Compound  Symmetry  Case  Theory  Result
rhombohedral Ga4B3As7  R3m, No. 160  -  r2SCAN meta-GGA  unit cell dimension a 3.745 Å; unit-cell parameter c 65.03 Å; density 5.272 g/cm3; ⟨dNN⟩ 2.213 Å
monoclinic MgSc2HfN4  P2/m, No. 10  -  HISS+SOC  V/N 11 A^3/atom
tetragonal Ga6P2As3Sb  P-4m2, No. 115  -  DFT (PBEsol)  lowest Γ-point phonon frequency excluding acoustic modes (imaginary reported as negative) 45.73 cm-1
HfTaMo4  Cmmm  on the lattice of TiTaMo4  DFT (PBEsol)  ρ(300 K) 5 uOhm cm